First-principles data

According to r²SCAN+rVV10, a shorted capacitor of polar (Pca21) Hf0.5Zr0.5O2 (001) between N-ended TiN(111) electrodes (8 cation planes thick, ordered alloy, rock-salt TiN strained to fit the film, abrupt single-domain model, polarization counted from cubic fluorite, with 1/2 O added and 1/2 H added for each outermost cation at its top interface, polarized toward the top interface) (remark: not checked against measurements; an electrode reconstructed; an electrode reconstructed in the reference capacitor; includes any change in the interface's reconstruction) has an energy change from the stoichiometric interface (relative to O2 and H2 at 0 K, uncorrected) of -3.19 eV per OH added.